| Compound | Case | Method | Result |
|---|---|---|---|
| aqueous [Mo(C2H4NO2)(H2O)4]²⁺ | octahedral, quartet, ligand bound by 1 amine N and 1 carboxyl O; ligand, in any protonation state: glycinate | ωB97M-V/SMD//B3LYP-D4 with no outer waters | HOMO energy -9.096 eV; LUMO energy (may be a diffuse state) 0.313 eV; solvation energy from a continuum solvent model -1033.6 kJ mol⁻¹; dipole moment relative to the centre of mass 20.92 D |
| GeOF(OH)²⁻ (aq) | TPY-3 geometry, singlet spin state | ωB97M-V/SMD//B3LYP-D4 with no outer waters | HOMO energy -7.300 eV; LUMO energy (may be a diffuse state) 1.570 eV; solvation energy from a continuum solvent model -991.0 kJ mol⁻¹; dipole moment relative to the centre of mass 7.88 D |
| aqueous [Ru(C2H3O2)2(H2O)4] | octahedral, singlet, ligand bound by 2 carboxyl O; ligand, in any protonation state: acetate | ωB97M-V/SMD//B3LYP-D4 with no outer waters | HOMO energy -7.665 eV; LUMO energy (may be a diffuse state) 0.620 eV; solvation energy from a continuum solvent model -157.1 kJ mol⁻¹; total dipole moment 12.17 D |
| aqueous [MoO(C2H3O2)(OH)2(H2O)2] | distorted octahedral, doublet, ligand bound by 1 carboxyl O; ligand, in any protonation state: acetate | ωB97M-V/SMD//B3LYP-D4 with no outer waters | HOMO energy -8.957 eV; LUMO energy (may be a diffuse state) -0.017 eV; solvation energy from a continuum solvent model -157.1 kJ mol⁻¹; total dipole moment 13.79 D |
| [WO(C3H2O4)(OH)(H2O)2] in aqueous solution | distorted octahedral, doublet, ligand bound by 2 carboxyl O; ligand, in any protonation state: malonate | ωB97M-V/SMD//B3LYP-D4 with no outer waters | HOMO energy -8.438 eV; LUMO energy (may be a diffuse state) 0.188 eV; solvation energy from a continuum solvent model -201.7 kJ mol⁻¹; total dipole moment 14.67 D |
| Au(SO4)(OH)²⁻ (aq) | linear, singlet, ligand bound by 1 sulfuryl O; ligand, in any protonation state: sulfate | ωB97M-V/SMD//B3LYP-D4 with no outer waters | HOMO energy -9.090 eV; LUMO energy (may be a diffuse state) 0.999 eV; solvation energy from a continuum solvent model -845.8 kJ mol⁻¹; dipole moment relative to the centre of mass 12.73 D |
| [Ce(C2H4O7P2)(H2O)4]⁻ dissolved in water | roughly pentagonal bipyramidal, doublet, ligand bound by 3 phosphoryl O, protonated at alcohol O; ligand, in any protonation state: 1-hydroxyethane-1,1-diphosphonate | ωB97M-V/SMD//B3LYP-D4 with no outer waters | HOMO energy -8.583 eV; LUMO energy (may be a diffuse state) 0.448 eV; solvation energy from a continuum solvent model -682.3 kJ mol⁻¹; dipole moment relative to the centre of mass 32.48 D |
| aqueous [Hf(C7H3NO4)(OH)2(H2O)2] | pentagonal bipyramidal, singlet, ligand bound by 2 carboxyl O and 1 ring N; ligand, in any protonation state: dipicolinate | ωB97M-V/SMD//B3LYP-D4 with no outer waters | HOMO energy -10.208 eV; LUMO energy (may be a diffuse state) -0.139 eV; solvation energy from a continuum solvent model -192.5 kJ mol⁻¹; total dipole moment 10.32 D |
| VOF3(OH)²⁻ (aq) | distorted trigonal bipyramidal, doublet | ωB97M-V/SMD//B3LYP-D4 with no outer waters | HOMO energy -8.534 eV; LUMO energy (may be a diffuse state) 1.003 eV; solvation energy from a continuum solvent model -899.5 kJ mol⁻¹; dipole moment relative to the centre of mass 2.15 D |
| aqueous [Co(C2H7NO)2(H2O)2]³⁺ | octahedral, singlet, ligand bound by 2 alcohol OH and 2 amine N, protonated at coordinated alcohol O ×2; ligand, in any protonation state: ethanolamine | ωB97M-V/SMD//B3LYP-D4 with no outer waters | HOMO energy -11.879 eV; LUMO energy (may be a diffuse state) -0.905 eV; solvation energy from a continuum solvent model -1817.3 kJ mol⁻¹; dipole moment relative to the centre of mass 1.54 D |
| [Au(CH2N5)2]⁻ dissolved in water | linear, singlet, ligand bound by 2 ring N; ligand, in any protonation state: 5-aminotetrazolate | ωB97M-V/SMD//B3LYP-D4 with no outer waters | HOMO energy -8.644 eV; LUMO energy (may be a diffuse state) 1.173 eV; solvation energy from a continuum solvent model -253.5 kJ mol⁻¹; dipole moment relative to the centre of mass 11.37 D |
| [ReO3(C2H4O2)(OH)] in aqueous solution | distorted trigonal bipyramidal, singlet, ligand bound by 1 carboxyl O, protonated at carboxyl O; ligand, in any protonation state: acetate | ωB97M-V/SMD//B3LYP-D4 with no outer waters | HOMO energy -11.100 eV; LUMO energy (may be a diffuse state) -0.455 eV; solvation energy from a continuum solvent model -77.5 kJ mol⁻¹; total dipole moment 8.50 D |